Simulation summary

We ran PBEsol on Sn$_{2}$NiMn$_{5}$N$_{2}$ in I4/mmm (remark: doubtful) and found that its DOS near E$_{F}$ (about ±0.4 eV) is 0.765 states/eV per atom, its near-E$_{F}$ spin polarization is 0.93 %, its Voigt–Reuss–Hill shear modulus is 91.40 GPa, its modulus of elasticity (Hill average) is 225.1 GPa, its maximum phonon frequency at Γ (simulation cell) is 694.3 cm-1 and its maximum site-projected spin moment is 1.586 μ_B.
When TaSrP$_{2}$O$_{8}$ in C2/m is calculated with rVV10, the DOS near E$_{F}$ (about ±0.4 eV) is 0.415 states/eV per atom.
When Pt$_{2}$WSnS$_{4}$Se$_{4}$ in C2/m is calculated with r2SCAN+rVV10, the DOS near E$_{F}$ (about ±0.4 eV) is 0.277 states/eV per atom and the maximum phonon frequency at Γ (simulation cell) is 354.9 cm-1.
When Pt$_{3}$Ru$_{6}$NbTa$_{2}$ in C2/m is calculated with AM05, the DOS near E$_{F}$ (about ±0.4 eV) is 0.754 states/eV per atom.
We ran HSE06 on Ga$_{3}$Mg$_{6}$Si$_{2}$Ge in C2 and found that its DOS near E$_{F}$ (about ±0.4 eV) is 0.169 states/eV per atom.
We ran SG4 on Pt$_{10}$RhIr in I4/mmm (at 4.5 GPa) and found that its DOS near E$_{F}$ (about ±0.4 eV) is 1.432 states/eV per atom.
We ran WC on Zn$_{3}$Pd$_{3}$ScMg$_{5}$ in Imm2 and found that its DOS near E$_{F}$ (about ±0.4 eV) is 0.394 states/eV per atom.
We ran LDA (VWN) on HfAl$_{2}$N$_{2}$ in C2/m and found that its DOS near E$_{F}$ (about ±0.4 eV) is 0.286 states/eV per atom.
When TaNb2W3 in P2/m is calculated with HSEsol, the DOS near E$_{F}$ (about ±0.4 eV) is 0.624 states/eV per atom.
When PdMn in P4/mmm is calculated with LDA, the DOS near E$_{F}$ (about ±0.4 eV) is 0.669 states/eV per atom and the maximum site-projected spin moment is 3.395 μ_B. In the lab, PdMn (CuAuI type, P4/mmm) shows an ordered moment of 4.4 μB (for Mn, 298 K, neutron diffraction).
When IrCo$_{3}$Sc$_{2}$ in R-3m is calculated with HSE06 (remark: doubtful: a missing or small moment may come from starting with too little spin, or none), the DOS near E$_{F}$ (about ±0.4 eV) is 0.726 states/eV per atom and the maximum phonon frequency at Γ (simulation cell) is 300.4 cm-1.
We ran r2SCAN on Mg2Sc2Co in I4/mmm and found that its DOS near E$_{F}$ (about ±0.4 eV) is 0.405 states/eV per atom, its near-E$_{F}$ spin polarization is 19.93 % and its maximum site-projected spin moment is 1.456 μ_B.
We ran LDA on Au$_{3}$PdSc$_{2}$ in P4mm and found that its DOS near E$_{F}$ (about ±0.4 eV) is 0.446 states/eV per atom.
We ran SOGGA on ScMo5 in P4/mmm and found that its DOS near E$_{F}$ (about ±0.4 eV) is 0.779 states/eV per atom.
When InRu$_{2}$LuY$_{2}$ in I4/mmm is calculated with r2SCAN+SOC, the DOS near E$_{F}$ (about ±0.4 eV) is 0.473 states/eV per atom and the ΔE$_{mix}$ vs. P4/mmm Y$_{3}$Ru$_{2}$In and P4/mmm Lu$_{3}$Ru$_{2}$In is 10.56 meV per atom.
We ran r2SCAN on Sn$_{2}$Sr$_{4}$SiGe$_{3}$ in Cm and found that its DOS near E$_{F}$ (about ±0.4 eV) is 0.338 states/eV per atom, its maximum phonon frequency at Γ (simulation cell) is 338.1 cm-1 and its ΔE$_{mix}$ vs. Cmmm Sr$_{2}$SnGe$_{2}$ and Cmmm Sr$_{2}$SnSi$_{2}$ is 0.314 meV per atom.
We ran HSEsol on CrMo$_{4}$ in P-1 and found that its DOS near E$_{F}$ (about ±0.4 eV) is 0.487 states/eV per atom.
When ZrY$_{2}$P$_{3}$ in Fmmm is calculated with rev-vdW-DF2, the DOS near E$_{F}$ (about ±0.4 eV) is 0.280 states/eV per atom.
When La4Y4BiSb3 in I4mm is calculated with r2SCAN, the DOS near E$_{F}$ (about ±0.4 eV) is 0.901 states/eV per atom, the maximum phonon frequency at Γ (simulation cell) is 180.7 cm-1 and the ΔE$_{mix}$ vs. P4/nmm LaYBi and P4/nmm LaYSb is 1.109 meV per atom.
When W$_{3}$Te$_{4}$ in P6$_{3}$/m (+1.5% uniaxial strain along [1-100]) is calculated with PBEsol, the DOS near E$_{F}$ (about ±0.4 eV) is 0.583 states/eV per atom, the strain energy per atom is 1.475 meV per atom and the longitudinal stress in uniaxial tension (+) or compression (−) is 1.321 GPa.
When Pb$_{3}$V$_{2}$NbMg$_{6}$ in C2/m is calculated with PBEsol, the DOS near E$_{F}$ (about ±0.4 eV) is 0.689 states/eV per atom, the near-E$_{F}$ spin polarization is 29.95 %, the Voigt–Reuss–Hill shear modulus is 37.13 GPa, the modulus of elasticity (Hill average) is 93.32 GPa, the maximum site-projected spin moment is 2.473 μ_B and the Poisson's ratio ν$_{H}$ in the Hill approximation is 0.257.
We ran PBEsol on ZrTaAu in P4/nmm and found that its DOS near E$_{F}$ (about ±0.4 eV) is 0.810 states/eV per atom and its maximum phonon frequency at Γ (simulation cell) is 201.1 cm-1.
When Al$_{5}$InN$_{4}$P$_{2}$ in P3m1 is calculated with LDA, the DOS near E$_{F}$ (about ±0.4 eV) is 0.121 states/eV per atom.
When SnIn$_{2}$Cu$_{3}$Au$_{3}$Pd$_{3}$ in P-1 is calculated with SG4, the DOS near E$_{F}$ (about ±0.4 eV) is 0.373 states/eV per atom and the ΔE$_{mix}$ vs. Pmmm PdAuCuIn and Pmmm PdAuCuSn is -0.653 meV per atom.
We ran LDA on Pd$_{6}$VTiSc$_{4}$ in C2/m and found that its DOS near E$_{F}$ (about ±0.4 eV) is 0.956 states/eV per atom, its near-E$_{F}$ spin polarization is 12.60 % and its maximum site-projected spin moment is 2.563 μ_B.
When AlGa$_{2}$Ba$_{2}$Si in P-4m2 is calculated with r2SCAN, the DOS near E$_{F}$ (about ±0.4 eV) is 0.351 states/eV per atom, the maximum phonon frequency at Γ (simulation cell) is 263.8 cm-1 and the ΔE$_{mix}$ vs. P4/nmm BaGaAl and P4/nmm BaGaSi is 14.83 meV per atom.
When Ga$_{2}$ZnHf in C2/m is calculated with PBEsol, the DOS near E$_{F}$ (about ±0.4 eV) is 0.274 states/eV per atom.
We ran N12 on Y$_{3}$PSe$_{2}$ in C2/m and found that its DOS near E$_{F}$ (about ±0.4 eV) is 0.399 states/eV per atom.
We ran rev-vdW-DF2 on Sn$_{2}$GeSi$_{9}$ in P3m1 and found that its DOS near E$_{F}$ (about ±0.4 eV) is 0.132 states/eV per atom.
We ran PBEsol on BiAlTi$_{4}$ in C2/m and found that its DOS near E$_{F}$ (about ±0.4 eV) is 0.910 states/eV per atom and its maximum phonon frequency at Γ (simulation cell) is 309.3 cm-1.
We ran BEEF-vdW on Ag$_{2}$PdY$_{3}$ in P4/mmm and found that its DOS near E$_{F}$ (about ±0.4 eV) is 0.816 states/eV per atom.
We ran HSEsol on Pd$_{3}$NiSi$_{8}$ in Pm-3m (remark: doubtful) and found that its DOS near E$_{F}$ (about ±0.4 eV) is 0.242 states/eV per atom.